Relaxed structures from a DFT study of an Al vacancy near the interface of pseudomorphic Al0.25Ga0.75N on GaN(0001)

They can include metastable forms and reference structures, such as a clean host or a free molecule. Learned potentials proposed many of the starting structures, and made any amorphous part.

A periodic cell (Al19Ga140N160, charge +3), relaxed in r2SCAN:
319
Lattice="12.7344 0 0 0 11.0283 0 0 0 25.7721" pbc="T T T"
N 0.002 1.842 0.721
N 3.184 1.84 0.676
N 6.367 1.842 0.719
N 9.553 1.84 0.674
N 1.592 4.596 0.719
N 4.777 4.597 0.719
N 7.958 4.597 0.719
N 11.147 4.596 0.719
N 0.002 7.356 0.674
N 3.185 7.358 0.717
N 6.367 7.355 0.674
N 9.552 7.356 0.721
N 1.595 10.112 0.721
N 4.773 10.112 0.72
N 7.961 10.111 0.719
N 11.143 10.111 0.72
Ga 1.598 0.924 1.345
Ga 4.771 0.925 1.343
Ga 7.964 0.924 1.34
Ga 11.138 0.925 1.342
Ga 3.185 3.672 1.343
Ga 9.551 3.673 1.34
Ga 1.588 6.439 1.339
Ga 4.781 6.439 1.341
Ga 7.953 6.438 1.342
Ga 11.149 6.438 1.34
Ga 0.001 9.187 1.342
Ga 6.367 9.187 1.341
Ga 0.001 3.678 1.354
Ga 6.368 3.679 1.352
Ga 3.184 9.192 1.355
Ga 9.55 9.193 1.352
N 1.589 0.919 3.309
N 4.768 0.92 3.305
N 7.955 0.919 3.3
N 11.136 0.921 3.305
N 3.181 3.672 3.305
N 6.363 3.676 3.307
N 9.545 3.674 3.301
N 12.73 3.675 3.312
N 1.587 6.434 3.3
N 4.773 6.434 3.302
N 7.951 6.434 3.302
N 11.14 6.434 3.301
N 3.179 9.189 3.313
N 6.363 9.188 3.301
N 9.544 9.19 3.308
N 12.731 9.187 3.305
Ga 3.179 1.837 3.935
Ga 6.364 1.839 3.927
Ga 9.542 1.839 3.929
Ga 12.729 1.837 3.931
Ga 1.589 4.596 3.925
Ga 4.773 4.596 3.928
Ga 7.954 4.596 3.93
Ga 11.135 4.595 3.926
Ga 3.18 7.348 3.93
Ga 12.73 7.348 3.929
Ga 6.362 7.352 3.934
Ga 9.545 7.351 3.926
Ga 1.587 10.107 3.932
Ga 4.774 10.108 3.926
Ga 7.952 10.11 3.929
Ga 11.136 10.108 3.924
N 3.173 1.834 5.91
N 6.358 1.838 5.894
N 9.535 1.836 5.895
N 12.724 1.835 5.908
N 1.585 4.594 5.893
N 4.771 4.593 5.895
N 7.948 4.593 5.897
N 11.132 4.592 5.893
N 3.177 7.345 5.9
N 9.54 7.349 5.892
N 12.727 7.343 5.896
N 6.357 7.351 5.9
N 1.584 10.104 5.909
N 4.769 10.106 5.894
N 7.946 10.108 5.896
N 11.131 10.104 5.892
Ga 1.58 0.914 6.511
Ga 4.775 0.912 6.505
Ga 7.944 0.916 6.518
Ga 11.121 0.912 6.502
Ga 3.178 3.683 6.505
Ga 6.358 3.673 6.523
Ga 9.538 3.674 6.513
Ga 12.726 3.683 6.506
Ga 1.585 6.428 6.518
Ga 4.771 6.427 6.522
Ga 7.949 6.431 6.516
Ga 11.129 6.43 6.511
Ga 3.185 9.181 6.51
Ga 6.357 9.187 6.521
Ga 9.535 9.185 6.512
Ga 12.716 9.179 6.503
N 1.572 0.909 8.528
N 4.771 0.911 8.479
N 7.933 0.916 8.491
N 11.11 0.908 8.478
N 3.177 3.68 8.479
N 6.352 3.669 8.501
N 9.536 3.671 8.482
N 12.726 3.686 8.489
N 1.584 6.419 8.494
N 4.768 6.42 8.496
N 7.943 6.432 8.484
N 11.126 6.428 8.481
N 3.186 9.177 8.493
N 6.346 9.19 8.495
N 9.53 9.186 8.483
N 12.709 9.17 8.479
Ga 3.202 1.85 9.036
Ga 12.677 1.851 9.039
Ga 1.575 10.056 9.042
Ga 6.35 1.834 9.122
Ga 9.518 1.837 9.1
Ga 1.594 4.586 9.116
Ga 4.766 4.589 9.123
Ga 7.948 4.597 9.105
Ga 11.119 4.597 9.098
Ga 3.179 7.333 9.107
Ga 9.533 7.348 9.101
Ga 12.72 7.328 9.099
Ga 6.356 7.351 9.11
Ga 4.769 10.115 9.12
Ga 7.94 10.106 9.108
Ga 11.119 10.097 9.094
N 3.159 1.827 11.046
N 6.317 1.83 11.11
N 9.517 1.833 11.07
N 12.685 1.835 11.069
N 1.612 4.559 11.112
N 4.744 4.568 11.111
N 7.95 4.6 11.072
N 11.13 4.587 11.069
N 3.174 7.338 11.081
N 9.538 7.348 11.069
N 12.733 7.325 11.072
N 6.345 7.357 11.08
N 1.567 10.071 11.072
N 4.75 10.144 11.115
N 7.933 10.109 11.077
N 11.127 10.097 11.069
Ga 1.556 0.901 11.255
Ga 7.922 0.913 11.703
Ga 11.091 0.899 11.674
Ga 4.713 0.952 11.746
Ga 3.185 3.611 11.745
Ga 6.37 3.681 11.7
Ga 9.533 3.674 11.697
Ga 12.72 3.683 11.669
Ga 1.592 6.41 11.705
Ga 4.77 6.419 11.704
Ga 7.944 6.44 11.703
Ga 11.122 6.426 11.687
Ga 3.183 9.172 11.674
Ga 6.345 9.196 11.711
Ga 9.521 9.182 11.688
Ga 12.696 9.156 11.675
N 11.069 0.912 13.649
N 0.013 3.668 13.625
N 6.412 3.704 13.646
N 3.181 9.183 13.63
N 9.527 9.201 13.641
N 7.926 0.941 13.671
N 9.556 3.638 13.666
N 1.587 6.371 13.68
N 4.804 6.416 13.671
N 11.157 6.447 13.655
N 7.917 6.482 13.667
N 12.704 9.114 13.65
N 6.301 9.211 13.68
N 4.567 1.154 13.804
N 3.29 3.389 13.801
Al 9.476 1.843 14.274
N 3.31 1.912 14.333
Ga 6.363 1.911 14.328
Ga 1.621 4.501 14.324
Ga 4.848 4.57 14.328
Ga 7.981 4.633 14.296
Ga 11.109 4.627 14.292
Ga 3.209 7.286 14.301
Al 12.724 7.271 14.274
Al 6.353 7.376 14.278
Ga 9.536 7.367 14.291
Ga 7.93 10.117 14.297
Ga 11.108 10.084 14.303
Ga 4.713 10.166 14.326
Ga 12.406 2 14.381
Ga 1.574 9.742 14.386
N 3.282 1.897 15.89
N 9.575 1.845 16.157
N 0.016 1.882 16.217
N 1.586 4.574 16.244
N 7.958 4.598 16.242
N 11.198 4.582 16.232
N 0.019 7.357 16.155
N 3.196 7.402 16.238
N 6.379 7.375 16.163
N 9.566 7.398 16.237
N 1.635 10.1 16.219
N 4.747 10.117 16.246
N 7.999 10.105 16.242
N 11.12 10.094 16.238
N 6.411 1.906 16.256
N 4.853 4.607 16.256
Ga 1.65 0.954 16.743
Ga 4.83 0.946 16.816
Ga 3.236 3.713 16.816
Ga 7.991 0.929 16.872
Ga 11.125 0.906 16.882
Al 0.02 3.708 16.872
Al 6.41 3.704 16.877
Ga 9.567 3.68 16.866
Ga 1.602 6.448 16.864
Ga 11.154 6.446 16.865
Ga 4.81 6.464 16.873
Ga 7.966 6.455 16.864
Al 3.219 9.193 16.874
Ga 6.385 9.196 16.863
Al 9.549 9.192 16.858
Ga 12.712 9.175 16.882
N 1.665 0.962 18.699
N 0.015 3.684 18.732
N 6.391 3.693 18.745
N 3.195 9.2 18.733
N 9.564 9.201 18.736
N 8.01 0.948 18.808
N 11.13 0.946 18.804
N 4.749 0.961 18.754
N 3.205 3.635 18.754
N 9.569 3.648 18.804
N 1.574 6.457 18.799
N 4.82 6.466 18.808
N 7.938 6.467 18.806
N 11.191 6.462 18.802
N 0.016 9.163 18.803
N 6.376 9.167 18.802
Ga 0.029 1.852 19.402
Al 3.203 1.851 19.397
Ga 6.384 1.86 19.418
Al 9.566 1.852 19.429
Ga 1.608 4.595 19.414
Ga 4.801 4.601 19.418
Ga 7.974 4.609 19.433
Ga 11.161 4.602 19.431
Al 0.015 7.356 19.425
Ga 3.196 7.367 19.431
Al 6.38 7.366 19.427
Ga 9.563 7.37 19.429
Ga 1.616 10.129 19.402
Ga 4.783 10.124 19.415
Ga 7.978 10.115 19.43
Ga 11.144 10.111 19.435
N 3.192 1.845 21.274
N 9.564 1.846 21.303
N 0.02 1.879 21.346
N 0.013 7.361 21.3
N 6.377 7.362 21.303
N 1.635 10.109 21.345
N 6.375 1.882 21.361
N 1.575 4.581 21.355
N 4.815 4.583 21.361
N 7.939 4.585 21.374
N 11.189 4.584 21.37
N 3.192 7.401 21.369
N 9.563 7.398 21.372
N 4.751 10.105 21.357
N 8.002 10.098 21.372
N 11.121 10.098 21.371
Ga 1.613 0.933 21.983
Ga 4.776 0.933 21.982
Ga 7.976 0.931 21.985
Ga 11.15 0.932 21.983
Al 0.015 3.681 21.976
Ga 3.195 3.673 21.982
Al 6.376 3.684 21.981
Ga 9.562 3.676 21.99
Ga 1.596 6.443 21.985
Ga 4.792 6.445 21.985
Ga 7.962 6.447 21.99
Ga 11.161 6.445 21.989
Ga 0.014 9.192 21.982
Al 3.192 9.203 21.976
Ga 6.374 9.192 21.985
Al 9.56 9.197 21.989
N 1.634 0.945 23.928
N 4.744 0.946 23.928
N 7.999 0.946 23.933
N 11.117 0.946 23.93
N 3.189 3.639 23.928
N 9.558 3.642 23.936
N 0.008 3.679 23.863
N 6.372 3.682 23.867
N 1.563 6.456 23.931
N 4.815 6.458 23.932
N 7.93 6.46 23.936
N 11.184 6.458 23.935
N 0.009 9.157 23.93
N 3.187 9.198 23.863
N 6.37 9.157 23.932
N 9.557 9.196 23.873
Ga 0.007 1.848 24.542
Ga 6.372 1.849 24.54
Al 9.557 1.843 24.549
Ga 1.594 4.596 24.54
Ga 4.785 4.597 24.54
Ga 7.96 4.598 24.541
Ga 11.155 4.597 24.541
Al 0.007 7.357 24.549
Ga 3.189 7.364 24.538
Al 6.371 7.358 24.549
Ga 9.556 7.362 24.544
Ga 1.602 10.113 24.542
Ga 4.775 10.113 24.54
Ga 7.967 10.113 24.541
Ga 11.146 10.113 24.541
Al 3.189 1.843 24.55

A periodic cell (Al19Ga140N160, charge +3), relaxed in r2SCAN:
319
Lattice="12.7344 0 0 0 11.0283 0 0 0 25.7721" pbc="T T T"
N 0.002 1.844 0.72
N 3.183 1.842 0.675
N 6.366 1.843 0.718
N 9.552 1.842 0.674
N 1.59 4.597 0.719
N 4.775 4.598 0.718
N 7.957 4.598 0.719
N 11.146 4.598 0.72
N 0.001 7.358 0.674
N 3.183 7.359 0.719
N 6.367 7.356 0.673
N 9.551 7.358 0.72
N 1.594 10.114 0.721
N 4.773 10.113 0.719
N 7.96 10.112 0.719
N 11.142 10.113 0.72
Ga 1.597 0.926 1.348
Ga 4.77 0.926 1.345
Ga 7.964 0.926 1.342
Ga 11.138 0.926 1.345
Ga 3.183 3.673 1.345
Ga 9.551 3.674 1.343
Ga 1.587 6.44 1.343
Ga 4.78 6.44 1.343
Ga 7.953 6.439 1.344
Ga 11.148 6.44 1.343
Ga 0 9.188 1.345
Ga 6.367 9.187 1.342
Ga 0 3.679 1.357
Ga 6.367 3.68 1.354
Ga 3.183 9.194 1.357
Ga 9.551 9.194 1.354
N 1.592 0.918 3.307
N 4.771 0.919 3.303
N 7.959 0.918 3.297
N 11.141 0.919 3.303
N 3.182 3.671 3.303
N 6.365 3.675 3.305
N 9.548 3.673 3.299
N 12.733 3.673 3.312
N 1.589 6.431 3.3
N 4.775 6.431 3.299
N 7.955 6.432 3.3
N 11.143 6.432 3.3
N 0 9.186 3.304
N 3.18 9.187 3.311
N 6.365 9.185 3.298
N 9.549 9.188 3.305
Ga 3.182 1.836 3.936
Ga 6.367 1.837 3.927
Ga 9.547 1.837 3.929
Ga 12.733 1.835 3.934
Ga 1.591 4.594 3.928
Ga 4.774 4.594 3.928
Ga 7.957 4.594 3.929
Ga 11.138 4.594 3.928
Ga 3.183 7.345 3.929
Ga 6.365 7.348 3.933
Ga 9.547 7.349 3.927
Ga 12.733 7.347 3.931
Ga 1.589 10.107 3.932
Ga 4.777 10.106 3.925
Ga 7.956 10.107 3.926
Ga 11.14 10.107 3.926
N -0.001 1.831 5.907
N 3.18 1.83 5.905
N 6.366 1.833 5.888
N 9.546 1.832 5.89
N 1.59 4.589 5.894
N 4.772 4.587 5.89
N 7.953 4.587 5.891
N 11.137 4.588 5.893
N 3.182 7.338 5.894
N 6.362 7.341 5.893
N 9.546 7.344 5.889
N 12.732 7.341 5.895
N 1.589 10.102 5.904
N 4.776 10.099 5.887
N 7.955 10.102 5.886
N 11.137 10.101 5.89
Ga 1.59 0.911 6.516
Ga 4.783 0.907 6.503
Ga 7.954 0.909 6.51
Ga 11.131 0.909 6.504
Ga 3.183 3.675 6.509
Ga 6.362 3.67 6.518
Ga 9.543 3.669 6.512
Ga 12.73 3.678 6.509
Ga 1.589 6.424 6.518
Ga 4.775 6.419 6.52
Ga 7.954 6.424 6.515
Ga 11.134 6.426 6.511
Ga 3.189 9.175 6.502
Ga 6.367 9.178 6.511
Ga 9.542 9.181 6.51
Ga 12.724 9.177 6.503
N 1.59 0.905 8.529
N 4.786 0.899 8.468
N 7.954 0.904 8.473
N 11.128 0.905 8.477
N 3.18 3.67 8.483
N 6.354 3.666 8.489
N 9.541 3.665 8.479
N 12.73 3.679 8.49
N 1.588 6.413 8.492
N 4.772 6.408 8.492
N 7.953 6.42 8.479
N 11.132 6.423 8.479
N 3.189 9.164 8.474
N 6.366 9.171 8.474
N 9.543 9.179 8.478
N 12.72 9.168 8.476
Ga 12.696 1.845 9.047
Ga 1.589 10.052 9.04
Ga 3.227 1.839 9.054
Ga 6.372 1.825 9.104
Ga 9.533 1.829 9.095
Ga 1.596 4.581 9.115
Ga 4.768 4.577 9.126
Ga 7.949 4.585 9.104
Ga 11.121 4.591 9.096
Ga 3.187 7.326 9.101
Ga 6.364 7.336 9.103
Ga 9.538 7.342 9.098
Ga 12.724 7.328 9.094
Ga 4.784 10.091 9.095
Ga 7.95 10.097 9.1
Ga 11.129 10.094 9.092
N 4.777 10.082 11.048
N 3.208 1.808 11.065
N 6.367 1.824 11.055
N 9.546 1.827 11.061
N 12.718 1.834 11.08
N 4.732 4.547 11.125
N 1.604 4.565 11.111
N 7.946 4.582 11.072
N 11.128 4.587 11.068
N 3.181 7.325 11.074
N 6.354 7.323 11.068
N 9.539 7.34 11.066
N 12.73 7.332 11.066
N 1.587 10.066 11.07
N 7.948 10.095 11.066
N 11.139 10.099 11.068
Ga 1.598 0.898 11.264
Ga 4.805 0.877 11.746
Ga 7.947 0.904 11.694
Ga 11.116 0.901 11.672
Ga 3.162 3.597 11.741
Ga 6.361 3.648 11.694
Ga 9.532 3.663 11.688
Ga 12.716 3.688 11.669
Ga 1.59 6.423 11.688
Ga 4.773 6.401 11.7
Ga 7.949 6.417 11.698
Ga 11.124 6.428 11.682
Ga 3.211 9.163 11.66
Ga 6.364 9.164 11.698
Ga 9.534 9.178 11.681
Ga 12.711 9.165 11.668
N 4.862 0.853 13.622
N 12.71 3.719 13.633
N 3.213 9.163 13.623
N 9.555 9.193 13.638
N 12.72 9.157 13.649
N 8.009 0.923 13.659
N 11.112 0.932 13.652
N 9.542 3.635 13.662
N 6.359 3.656 13.653
N 4.798 6.395 13.676
N 7.928 6.432 13.666
N 1.558 6.463 13.667
N 11.154 6.464 13.654
N 6.376 9.105 13.663
N 3.116 3.523 13.856
Ga 6.342 1.802 14.248
Al 9.504 1.842 14.264
Ga 4.823 4.566 14.345
Ga 7.947 4.587 14.286
Ga 11.071 4.646 14.287
Ga 1.498 4.671 14.34
Ga 3.219 7.305 14.293
Al 6.373 7.328 14.266
Al 12.698 7.332 14.266
Ga 9.525 7.363 14.281
Ga 4.811 10.135 14.252
Ga 7.945 10.102 14.265
Ga 11.119 10.107 14.294
Ga 12.44 2.033 14.379
Ga 1.615 9.754 14.362
N 2.742 2.313 14.495
N 2.888 2.204 15.757
N 6.382 1.901 16.229
N 9.56 1.861 16.155
N 12.7 1.915 16.237
N 7.931 4.585 16.241
N 11.165 4.605 16.234
N 3.186 7.42 16.24
N 6.376 7.359 16.161
N 9.547 7.404 16.235
N 12.726 7.396 16.154
N 1.636 10.126 16.208
N 4.753 10.097 16.228
N 7.992 10.109 16.231
N 11.107 10.116 16.237
N 4.837 4.626 16.272
N 1.521 4.658 16.261
Ga 1.55 0.947 16.775
Al 9.543 9.199 16.849
Ga 5.034 0.796 16.919
Ga 8.004 0.931 16.853
Ga 11.098 0.924 16.884
Al 6.385 3.698 16.872
Ga 9.546 3.691 16.865
Al 12.715 3.74 16.885
Ga 3.189 3.857 16.863
Ga 7.961 6.442 16.859
Ga 1.57 6.514 16.879
Ga 4.802 6.487 16.878
Ga 11.136 6.466 16.863
Al 3.214 9.209 16.868
Ga 6.407 9.163 16.853
Ga 12.696 9.203 16.876
N 1.649 0.975 18.706
N -0.001 3.701 18.743
N 6.374 3.695 18.745
N 3.185 9.213 18.732
N 9.555 9.21 18.731
N 4.748 0.958 18.779
N 7.999 0.957 18.798
N 11.117 0.957 18.808
N 3.185 3.66 18.769
N 9.556 3.656 18.806
N 1.56 6.481 18.811
N 4.809 6.477 18.814
N 7.929 6.47 18.804
N 11.181 6.476 18.803
N 0.008 9.181 18.8
N 6.37 9.17 18.799
Ga 0.007 1.87 19.413
Al 3.188 1.866 19.393
Ga 6.394 1.88 19.442
Al 9.555 1.861 19.43
Ga 1.582 4.62 19.431
Ga 4.795 4.616 19.43
Ga 7.962 4.615 19.434
Ga 11.143 4.618 19.436
Al 0 7.375 19.432
Ga 3.185 7.379 19.439
Al 6.376 7.369 19.43
Ga 9.552 7.379 19.428
Ga 1.606 10.136 19.411
Ga 4.773 10.102 19.439
Ga 7.972 10.122 19.429
Ga 11.133 10.122 19.435
N 3.187 1.853 21.268
N 9.555 1.853 21.303
N 0.003 7.372 21.304
N 6.37 7.368 21.304
N 1.629 10.117 21.349
N 0.012 1.889 21.351
N 6.369 1.889 21.371
N 1.565 4.592 21.365
N 4.808 4.59 21.366
N 7.929 4.591 21.374
N 11.179 4.593 21.373
N 3.185 7.409 21.374
N 9.554 7.405 21.37
N 4.745 10.108 21.368
N 7.995 10.105 21.369
N 11.113 10.105 21.371
Ga 1.606 0.942 21.986
Ga 4.768 0.94 21.987
Ga 7.972 0.935 21.994
Ga 11.142 0.938 21.987
Al 0.004 3.69 21.983
Ga 3.186 3.681 21.986
Al 6.37 3.693 21.99
Ga 9.553 3.683 21.994
Ga 1.586 6.454 21.993
Ga 4.785 6.454 21.991
Ga 7.956 6.452 21.992
Ga 11.151 6.454 21.993
Ga 0.005 9.201 21.988
Al 3.183 9.209 21.987
Ga 6.373 9.196 21.993
Al 9.553 9.203 21.99
N 7.995 0.949 23.935
N 1.63 0.951 23.928
N 4.74 0.95 23.929
N 11.113 0.95 23.931
N 3.184 3.643 23.928
N 9.553 3.646 23.936
N 0.003 3.684 23.866
N 6.367 3.686 23.871
N 1.559 6.462 23.935
N 4.81 6.463 23.934
N 7.926 6.463 23.936
N 11.18 6.464 23.936
N 0.005 9.162 23.931
N 3.183 9.203 23.868
N 6.367 9.161 23.935
N 9.553 9.201 23.872
Ga 0.003 1.853 24.545
Ga 6.368 1.853 24.545
Ga 1.589 4.6 24.544
Ga 4.78 4.601 24.545
Ga 7.956 4.602 24.546
Ga 11.15 4.602 24.545
Ga 3.185 7.367 24.544
Ga 9.552 7.366 24.547
Ga 1.598 10.118 24.547
Ga 4.771 10.117 24.545
Ga 7.965 10.116 24.546
Ga 11.141 10.117 24.544
Al 3.185 1.848 24.554
Al 9.554 1.847 24.553
Al 0.002 7.363 24.553
Al 6.368 7.361 24.553

A periodic cell (Al19Ga140N160, charge +1), relaxed in r2SCAN:
319
Lattice="12.7344 0 0 0 11.0283 0 0 0 25.7721" pbc="T T T"
N 3.18 1.836 0.668
N 6.363 1.838 0.712
N 9.548 1.835 0.668
N 12.732 1.838 0.715
N 1.588 4.591 0.715
N 4.773 4.591 0.712
N 7.954 4.591 0.712
N 11.142 4.591 0.715
N 12.732 7.35 0.671
N 3.18 7.352 0.713
N 6.363 7.35 0.666
N 9.548 7.351 0.715
N 1.591 10.107 0.714
N 4.77 10.107 0.712
N 7.957 10.106 0.713
N 11.139 10.106 0.716
Ga 1.594 0.92 1.344
Ga 4.767 0.92 1.343
Ga 7.961 0.921 1.342
Ga 11.135 0.921 1.344
Ga 3.181 3.668 1.344
Ga 9.548 3.668 1.342
Ga 1.585 6.434 1.344
Ga 4.777 6.434 1.341
Ga 7.951 6.434 1.34
Ga 11.146 6.434 1.343
Ga 6.364 9.183 1.341
Ga 12.732 9.183 1.344
Ga 6.364 3.674 1.353
Ga 12.732 3.674 1.356
Ga 3.181 9.189 1.355
Ga 9.548 9.189 1.353
N 1.598 0.926 3.3
N 4.776 0.926 3.299
N 7.965 0.927 3.298
N 11.147 0.926 3.301
N 0.004 3.68 3.309
N 3.186 3.679 3.3
N 6.37 3.681 3.305
N 9.556 3.679 3.299
N 1.593 6.439 3.301
N 4.779 6.44 3.297
N 7.961 6.439 3.296
N 11.15 6.439 3.3
N 0.005 9.195 3.301
N 3.186 9.197 3.307
N 6.369 9.194 3.297
N 9.556 9.196 3.306
Ga 0.006 1.843 3.942
Ga 3.188 1.844 3.942
Ga 6.371 1.842 3.937
Ga 9.557 1.843 3.941
Ga 1.596 4.601 3.94
Ga 4.778 4.602 3.935
Ga 7.964 4.601 3.934
Ga 11.148 4.601 3.938
Ga 0.005 7.36 3.943
Ga 3.187 7.359 3.937
Ga 6.371 7.358 3.936
Ga 9.555 7.357 3.934
Ga 1.595 10.118 3.941
Ga 4.779 10.117 3.938
Ga 7.963 10.116 3.934
Ga 11.149 10.116 3.94
N 0.016 1.85 5.904
N 6.376 1.849 5.896
N 9.566 1.849 5.898
N 3.194 1.852 5.899
N 1.601 4.608 5.9
N 4.784 4.608 5.893
N 7.97 4.606 5.891
N 11.156 4.606 5.898
N 0.011 7.37 5.901
N 3.192 7.368 5.896
N 6.377 7.365 5.891
N 9.562 7.364 5.892
N 1.602 10.129 5.901
N 4.783 10.125 5.898
N 7.97 10.121 5.89
N 11.156 10.123 5.9
Ga 1.608 0.936 6.545
Ga 4.783 0.935 6.537
Ga 7.971 0.931 6.526
Ga 11.159 0.933 6.537
Ga 0.012 3.687 6.539
Ga 3.195 3.69 6.531
Ga 6.377 3.69 6.525
Ga 9.562 3.689 6.527
Ga 1.602 6.447 6.53
Ga 4.785 6.448 6.524
Ga 7.97 6.445 6.522
Ga 11.153 6.447 6.528
Ga 0.015 9.209 6.538
Ga 3.191 9.208 6.534
Ga 6.378 9.205 6.523
Ga 9.562 9.203 6.527
N 4.784 0.945 8.499
N 7.98 0.936 8.482
N 11.172 0.94 8.502
N 1.624 0.95 8.515
N 0.021 3.688 8.508
N 3.2 3.699 8.492
N 6.38 3.696 8.485
N 9.569 3.693 8.486
N 7.975 6.45 8.479
N 1.605 6.452 8.491
N 4.787 6.456 8.482
N 11.16 6.452 8.488
N 0.026 9.22 8.503
N 3.19 9.217 8.497
N 6.382 9.212 8.478
N 9.569 9.209 8.487
Ga 0.031 1.851 9.148
Ga 6.388 1.855 9.116
Ga 9.571 1.855 9.118
Ga 1.615 4.617 9.124
Ga 4.789 4.62 9.113
Ga 7.976 4.613 9.113
Ga 11.158 4.614 9.119
Ga 0.015 7.377 9.117
Ga 3.198 7.376 9.114
Ga 6.384 7.374 9.106
Ga 9.565 7.369 9.114
Ga 1.612 10.147 9.149
Ga 4.793 10.13 9.12
Ga 7.973 10.128 9.116
Ga 11.159 10.128 9.125
Ga 3.211 1.879 9.156
N 0.057 1.845 11.135
N 6.396 1.856 11.064
N 9.584 1.853 11.075
N 1.615 4.63 11.093
N 4.796 4.635 11.077
N 7.982 4.611 11.073
N 11.164 4.614 11.082
N 0.015 7.391 11.075
N 3.196 7.383 11.072
N 6.39 7.376 11.058
N 9.567 7.366 11.073
N 4.792 10.13 11.068
N 7.976 10.129 11.074
N 11.164 10.131 11.087
N 1.617 10.182 11.141
N 3.231 1.923 11.15
Ga 7.982 0.937 11.709
Ga 11.169 0.935 11.716
Ga 0.022 3.7 11.701
Ga 6.385 3.689 11.684
Ga 9.569 3.689 11.708
Ga 7.972 6.449 11.702
Ga 1.603 6.477 11.703
Ga 4.799 6.477 11.694
Ga 11.159 6.457 11.704
Ga 0.02 9.225 11.723
Ga 3.208 9.219 11.706
Ga 6.383 9.209 11.709
Ga 9.564 9.206 11.7
Ga 4.811 0.939 11.751
Ga 1.685 0.993 11.782
Ga 3.216 3.765 11.798
N 4.886 0.837 13.637
N 6.328 3.681 13.633
N 8.026 0.944 13.668
N 11.156 0.945 13.686
N 9.567 3.646 13.672
N 0.064 3.685 13.655
N 7.94 6.441 13.664
N 1.565 6.485 13.663
N 4.813 6.475 13.654
N 11.183 6.46 13.666
N 6.396 9.124 13.667
N 0.019 9.18 13.69
N 3.19 9.198 13.656
N 9.565 9.194 13.65
N 1.785 0.998 13.934
Ga 1.697 4.613 14.212
Ga 4.686 4.593 14.188
Ga 6.356 1.831 14.254
Al 9.561 1.843 14.273
Ga 7.946 4.59 14.273
Ga 11.159 4.612 14.283
Al 6.383 7.339 14.265
Al -0.001 7.356 14.275
Ga 3.197 7.359 14.276
Ga 9.551 7.352 14.282
Ga 4.801 10.098 14.265
Ga 7.961 10.113 14.273
Ga 11.145 10.109 14.302
Ga 12.696 1.894 14.353
Ga 1.619 10.043 14.366
N 2.809 1.755 14.531
N 2.937 1.703 15.885
N 9.523 1.824 16.166
N 6.332 1.858 16.221
N 1.557 4.541 16.183
N 4.764 4.528 16.166
N 7.907 4.557 16.229
N 11.162 4.558 16.235
N 6.351 7.323 16.161
N 12.715 7.315 16.166
N 3.173 7.358 16.233
N 9.536 7.37 16.239
N 4.714 10.055 16.232
N 7.969 10.075 16.236
N 12.678 1.854 16.274
N 1.585 10.005 16.291
N 11.092 10.071 16.254
Ga 4.804 0.851 16.792
Ga 7.944 0.902 16.84
Ga 3.159 3.669 16.785
Al 6.343 3.657 16.808
Ga 9.531 3.655 16.843
Al 12.717 3.665 16.841
Ga 1.574 6.413 16.831
Ga 4.765 6.405 16.823
Ga 7.941 6.414 16.843
Ga 6.359 9.151 16.841
Al 9.526 9.169 16.845
Ga 1.468 0.811 16.866
Ga 11.079 0.895 16.87
Ga 11.126 6.413 16.85
Al 3.17 9.144 16.864
Ga 12.685 9.124 16.876
N 4.697 0.923 18.733
N 3.16 3.585 18.731
N 6.343 3.659 18.701
N 12.717 3.659 18.724
N 3.165 9.158 18.743
N 9.528 9.171 18.734
N 1.597 0.908 18.787
N 7.963 0.921 18.793
N 11.082 0.916 18.814
N 9.531 3.619 18.796
N 1.543 6.42 18.786
N 4.789 6.417 18.779
N 7.908 6.433 18.796
N 11.156 6.431 18.802
N 6.344 9.131 18.794
N 12.707 9.122 18.819
Al 3.154 1.807 19.392
Ga 6.339 1.832 19.385
Al 9.523 1.822 19.412
Ga 12.705 1.83 19.413
Ga 1.569 4.563 19.397
Ga 4.761 4.56 19.388
Ga 7.931 4.573 19.401
Ga 11.126 4.574 19.412
Ga 3.168 7.324 19.409
Al 6.347 7.327 19.4
Ga 9.531 7.34 19.413
Al 12.716 7.32 19.415
Ga 1.576 10.068 19.42
Ga 4.748 10.082 19.399
Ga 7.943 10.087 19.41
Ga 11.11 10.082 19.425
N 3.166 1.819 21.273
N 9.531 1.823 21.296
N 6.343 1.859 21.341
N 1.55 4.554 21.349
N 4.786 4.554 21.342
N 6.348 7.335 21.286
N 12.723 7.33 21.298
N 12.719 1.86 21.361
N 7.907 4.559 21.356
N 11.161 4.559 21.363
N 3.17 7.37 21.359
N 9.535 7.374 21.366
N 1.609 10.073 21.366
N 4.726 10.08 21.35
N 7.975 10.075 21.362
N 11.093 10.073 21.373
Ga 1.583 0.907 21.974
Ga 4.751 0.909 21.97
Ga 7.944 0.908 21.969
Ga 11.117 0.908 21.977
Ga 3.169 3.648 21.971
Al 6.349 3.659 21.963
Ga 9.533 3.654 21.974
Al 12.721 3.661 21.972
Ga 1.574 6.417 21.974
Ga 4.767 6.416 21.969
Ga 7.935 6.421 21.971
Ga 11.134 6.42 21.978
Al 3.171 9.173 21.97
Ga 6.351 9.167 21.969
Al 9.533 9.174 21.978
Ga 12.718 9.163 21.979
N 1.618 0.93 23.925
N 4.729 0.93 23.921
N 7.981 0.931 23.923
N 11.098 0.931 23.928
N 3.174 3.624 23.922
N 9.54 3.627 23.926
N 6.355 3.665 23.854
N 12.727 3.667 23.862
N 1.549 6.441 23.926
N 4.801 6.44 23.922
N 7.913 6.443 23.924
N 11.168 6.444 23.929
N 6.355 9.14 23.922
N 12.725 9.14 23.93
N 3.175 9.18 23.86
N 9.54 9.181 23.867
Al 3.175 1.829 24.544
Ga 6.356 1.834 24.533
Al 9.54 1.83 24.543
Ga 12.726 1.834 24.536
Ga 1.58 4.582 24.537
Ga 4.77 4.582 24.534
Ga 7.944 4.583 24.532
Ga 11.138 4.584 24.536
Ga 3.176 7.346 24.534
Al 6.358 7.343 24.54
Ga 9.541 7.347 24.536
Al 12.727 7.342 24.545
Ga 1.588 10.097 24.535
Ga 4.762 10.098 24.534
Ga 7.952 10.099 24.534
Ga 11.129 10.098 24.537
